First-principles data

According to revTPSS, monoclinic Mg6Si2SO in C2/m, #12 (remark: doubtful: it includes the strain energy of another functional's geometry) has a formation energy of -0.74 eV/atom.